Calculated properties

r²SCAN with HSE06 band edges gives O vacancy in AuOF in R-3 (in equilibrium with the phases into which the crystal would decompose) (remark: further charges may be stable) a formation energy ΔE$_f$ with the Fermi level at the center of the bandgap of 1.56 eV.
PBE0 gives a defect pair of the gallium vacancy and a substitutional tungsten impurity at the indium site in monoclinic ZnGaInO$_4$ in P2/m (an ordered alloy) (remark: W_In–v_Ga can rearrange into a lower defect; v_Ga can rearrange into a lower defect) a pairing energy (W$_\text{In}^{+2}$ + V$_\text{Ga}^{-3}$ ⇌ (W$_\text{In}$-V$_\text{Ga}$)$^{-1}$, > 0 is attractive) of 2.24 eV.
DFT (r2SCAN) predicts that the (111) surface of triclinic IrBiBa$_2$O$_6$ in P-1 (top layer half a plane of Bi, then Ba) has a surface energy γ of 0.61 J m-2.
hybrid DFT (HSE06) predicts that a substitutional lithium impurity at the calcium site in orthorhombic CaSrSi in Pnma has a (0/−1) CTL above the VBM of 0.01 eV and a (0/−1) CTL below the CBM of 0.84 eV.
hybrid DFT (HSE06) predicts that the (111) surface of orthorhombic SnCa$_2$O$_4$ in Pbam (top layer 2 O, then CaO, from the bulk band edges) has an EA of 1.70 eV.
hybrid DFT (HSE06) predicts that a defect pair of an interstitial chlorine atom and a substitutional bismuth dopant in diamond cubic Si in Fd-3m (remark: Bi_Si–Cl_i(+2) is lower with its parts further apart) has a total magnetisation (charge state +2) of 0 Bohr magnetons.
r²SCAN with HSE06 band edges gives Li on Mg's site in MgCdSi2As4 in I-4 (in the growth that favours it most) a formation energy ΔE$_f$ with the Fermi level at the center of the bandgap of 0.15 eV.
r²SCAN with HSE06 band edges gives a substitutional lithium impurity at the zinc site in LN-type SnZnO$_3$ (in the growth that favours it most) a formation energy ΔE$_f$ with the Fermi level at the center of the bandgap of 1.14 eV.